Simulation summary

Within r²SCAN+rVV10, cubic Cs3SbSe4 in I-43m is found to have a V/N of 40 Å^3/atom.
Within r²SCAN+rVV10, hexagonal CuAs in P63/mmc is found to have a ρ of 7.37 g/cc, an E_compound − E_competing phases of 44 meV per atom, an atomization energy per atom of 3.55 eV per atom and a DOS(E_F) of 0.42 per eV per atom.
Within DFT-PBEsol, tetragonal CaAlSiH in P4/nmm is found to have a formation energy from the elements of -0.4 eV per atom.
Within hybrid DFT (HSE06), SnNbO3F in Cc is found to have a calculated minimum vertical gap between the valence and conduction bands of 2.89 eV.
ZnBe3Se4 in I-42m (temperature: 300, bands: hse06, carriers: holes, doping: 19) was studied in phonons at Γ and the response to a field (r²SCAN), where its ε_static as supplied to AMSET equals 8.1 and its effective polar-mode energy E_po equals 48 meV.
Within DFT (r2SCAN), monoclinic Rb2WO2F4 in Cm is found to have a ρ of 5.11 g/cc, an E_compound − E_competing phases of -69 meV per atom and an atomization energy per atom of 4.97 eV per atom.
trigonal Bi2GeTe4 in P-3m1 was studied in r²SCAN+rVV10, where its calculated bandgap equals 0.9 eV. Measurements on Bi2GeTe4 (R-3m) find a band gap of 0.23 eV.
Within DFT (r2SCAN), tetragonal Li2NiH4 in P4/mmm is found to have a net magnetization of 0.0 Bohr magnetons per atom.